In(C2H3N3)(H2O)5³⁺ (aq), octahedral, singlet, ligand bound by 1 ring N, protonated at ring N; ligand, in any protonation state: 1,2,4-triazole / ωB97M-V/SMD//B3LYP-D4 with no outer waters / Wiberg bond index (WBI) for In–N(ligand ring) 0.41 / WBI_min(In–OH2) 0.31 / highest Wiberg bond index (WBI) between In and a coordinated water molecule 0.32
aqueous [In(C6H5N3)(H2O)5]³⁺, octahedral, singlet, ligand bound by 1 ring N, protonated at ring N; ligand, in any protonation state: benzotriazole / ωB97M-V/SMD//B3LYP-D4 with no outer waters / Wiberg bond index (WBI) for In–N(ligand ring) 0.41 / WBI_min(In–OH2) 0.31 / highest Wiberg bond index (WBI) between In and a coordinated water molecule 0.32